Calculated properties

formula  symmetry  system  functional  result
Br₂ClLiNa₂  No. 156  -3% biaxial strain parallel to (0001), zero out-of-plane strain  GW (G0W0@LDA)  calculated band gap 6.67 eV
GeIn₆S  No. 187  at a pressure of 0.5 GPa  PBE  lattice constant a 4.882 Å; lattice constant c 12.13 Å; density 5.262 g/cm³; mean distance to the nearest neighbour 2.745 Å; shortest distance from Ge to its first shell of neighbours 2.769 Å; longest distance from Ge to its first shell of neighbours 2.819 Å